Simulation summary

formula	symmetry	method	result
Ag<sub>2</sub>TeCl<sub>6</sub>	R-3, #148	HSE06 hybrid DFT	calculated minimum direct band gap 3.56 eV
V<sub>2</sub>CdF<sub>12</sub>	P2<sub>1</sub>, #4	r²SCAN+U+rVV10	calculated minimum direct band gap 3.33 eV
Mo<sub>2</sub>VLiS<sub>6</sub>	P6<sub>3</sub>/mcm, #193	HSE06 hybrid DFT	calculated minimum direct band gap 1.46 eV
TiSi<sub>2</sub>O<sub>6</sub>	C2/c, #15	HSE06 hybrid DFT	calculated minimum direct band gap 5.35 eV; ρ 3.17 g/cc
magnesium chromate	P3<sub>1</sub>21, #152	HSE06 hybrid DFT	calculated minimum direct band gap 4.39 eV
UO2(OH)2	Pbca	HSE06 hybrid DFT	calculated minimum direct band gap 4.74 eV
K2InIO6	Fm-3m	HSE06 hybrid DFT	calculated minimum direct band gap 0.97 eV
HfSi2P4	R3m	r2SCAN meta-GGA	calculated minimum direct band gap 0.55 eV